First-principles data

Compound, Space group, Case, Theory, Remark, Result, observed
tetragonal Li7BiTe2, "I4/mmm, tetragonal", -, r²SCAN+rVV10, -, volume 21.1 Å³ per atom, -
YCu3Au2, R3m, (01-15) surface, r²SCAN, -, surface energy 1.39 J/m², -
orthorhombic Sr2TaO4Cl, "Pbcm, orthorhombic", -, r²SCAN, -, volume 18.9 Å³ per atom, -
cubic HfTe3O8, "Ia-3, cubic", -, HSE06, -, net moment 0.00 μB per atom, -
(1 1 0)-oriented cubic Hf3Zn3N surface, "Fd-3m, cubic", -, r²SCAN+rVV10, -, surface energy 2.34 J/m², -
monoclinic CaMgC3, "P21/m, monoclinic", -, r²SCAN+rVV10, -, shear modulus 51 GPa; Young's modulus 130 GPa, -
tetragonal CuAu4Be, "P4/mmm, tetragonal", -, r²SCAN, -, volume 14.9 Å³ per atom, -
triclinic Sr16Mn8O29, "P1, triclinic", -, r²SCAN+U, -, net moment 0.00 μB per atom, -
cubic SrLaAlGeO6, "F-43m, cubic", -, HSE06, -, energy of formation -2.87 eV per atom, -
Bi2Ti4O11, C2/c, -, r²SCAN, -, net moment 0.00 μB per atom, -
orthorhombic ScNbSi, "Pnma, orthorhombic", -, PBEsol, -, density 5.17 g/cm³; energy above competing phases 57 meV/atom; states at Fermi level 1.14 per eV per atom, -
hexagonal ordered Sc1.5Al0.5N, "P63/mmc, hexagonal", "neutral vacant Al site, Al-rich conditions", r²SCAN, -, defect formation energy 2.03 eV, -
BeAl2SnN4, Pc, (230) surface, r²SCAN, may be polar, surface energy 2.12 J/m², -
monoclinic RbY3Hf2O9, "P21, monoclinic", -, r²SCAN+rVV10, -, energy of formation -3.65 eV per atom, -
cubic LaPd6ThSe4S4, "P23, cubic", -, r²SCAN, -, bulk modulus 103 GPa, -
tetragonal nickel dinitrate, "I41/a, tetragonal", -, r²SCAN+U+rVV10, -, energy of formation -0.52 eV per atom, Ni(NO3)2 (phase not stated): formation enthalpy = -99.2 kcal/mol (298 K)